Formula & Case & Theory & Remark & log k (base 10, k in s⁻¹) for the surface reaction from the adsorbed state at 250 °C \\
\hline
amorphous SiO$_{2}$ with 4.1 OH/nm² & reaction O-[C3H9Si]* + SiH2(NEt2)2 → O-SiH2(NEt2)* + [C3H9Si]NEt2 (SiH2(NEt2)2 = bis(diethylamino)silane) at a full inhibitor layer of (dimethylamino)trimethylsilane (bound by SiMe3(NMe2) + H* → SiC3H9* + C2H7N; 2.8 per nm²), 1.45 nm² cell, gas at 10 Pa & transition-state theory on rev-vdW-DF2//r2SCAN+rVV10 & not checked against measurements; a higher saddle may lie on the way; an unconfirmed saddle; one patch of a glass that a learned potential made; the slab has a lower form; with estimated vibrations & -9.5 \\